First-principles data

According to r²SCAN, CSi3 (P-6m2) (+0.75% biaxial strain in the (0001) plane) has a lowest zone-center optical phonon frequency (negative if imaginary) of 93.21 1/cm.
At the r²SCAN level, Ca3Hg2Ga (P4/mmm) shows a density of states N(E) averaged over approximately E_F ± 0.2 eV of 0.451 states/eV per atom.
According to MACE-MPA-0 (machine-learned potential), SrCaSc2N2O2 (Pm) has a lowest zone-center optical phonon frequency (negative if imaginary) of 83.51 1/cm.
According to HSE, VRhGa (I4mm) has an atomic volume of 13.5 A^3/atom.
According to vdW-DF-cx, Cs2TaOF5 (I4mm) has an atomic volume of 21.2 A^3/atom.
At the PBEsol+D3 level, Al2LuSi2 (P-3m1) (biaxial ε_∥ = +0.8%, (0001) plane) shows a density of states N(E) averaged over approximately E_F ± 0.2 eV of 0.280 states/eV per atom, an E_strain of 1.002 meV per atom and a mean biaxial stress (tension positive) of 1.235 GPa.
According to PET-MAD-S 1.6 (machine-learned potential), InGa3PSb3 (P3m1) (remark: without LO-TO splitting) has a highest phonon wavenumber at q = 0 (without LO–TO splitting) of 339 1/cm.
According to HSE, ScAsO3 (R3m) has a computed VBM–CBM gap of 5.66 eV.
According to GGA-PBEsol, ordered In0.5Ga0.5P0.25Sb0.75 (P3m1) has an atomic volume of 29.3 A^3/atom.
At the GGA-PBEsol level, Sr2BaAs2 (P-3m1) shows a conduction-band effective mass of 0.63 m₀.
According to r²SCAN, AlNi4La (Cmmm) has an electron-phonon coupling constant λ of 0.184 and an electron mean free path at room temperature of 10.71 nm.
At the LDA level, Tl2AsPF8 (C2) shows a ΔH_f of -2.14 eV per atom.
According to LMBJ, spinel CdIn2O4 (Fd-3m) (+1% biaxial strain in the (110) plane) has a computed VBM–CBM gap of 3.21 eV.
At the GGA-PBEsol level, TiTaWMo (Cmm2) (remark: without LO-TO splitting) shows a highest phonon wavenumber at q = 0 (without LO–TO splitting) of 242 1/cm.
At the r²SCAN level, Al3As2Sb (P3m1) (biaxial ε_∥ = -1%, (0001) plane) shows a computed VBM–CBM gap of 0.92 eV.
According to PET-MAD-S 1.6 (machine-learned potential), Zn4BeS4Te (R3m) has a lowest zone-center optical phonon frequency (negative if imaginary) of 40.28 1/cm.
At the PET-MAD-S 1.6+D3(BJ) (machine-learned potential) level, SrCa2NP (P4/mmm) shows a ΔH_f of -1.19 eV per atom.
According to GGA-PBEsol, InScMgSi (Pmmm) (remark: without LO-TO splitting) has a highest phonon wavenumber at q = 0 (without LO–TO splitting) of 295 1/cm.
At the HSE level, In4NP2As (R3m) (2 GPa) shows a density of states N(E) averaged over approximately E_F ± 0.2 eV of 0.042 states/eV per atom.
According to GGA-PBEsol, ordered Ga0.5Al0.5N (R3m) (+2% (10-10) biaxial strain, out-of-plane dimension fixed) has an E_strain of 12.58 meV per atom and a mean biaxial stress (tension positive) of 8.842 GPa.
According to GGA-PBEsol, SnGaZn4 (Pmmm) has a B_0 of 70 GPa.
At the r²SCAN+SOC level, CuTaMg2 (I4/mmm) shows a density of states N(E) averaged over approximately E_F ± 0.2 eV of 0.558 states/eV per atom.
According to HSE, AlB3As2P2 (Fmm2) has an atomic volume of 14.6 A^3/atom.
At the MS2 level, In2Ni (Fm-3m) (remark: doubtful) shows a density of states N(E) averaged over approximately E_F ± 0.4 eV of 0.413 states/eV per atom.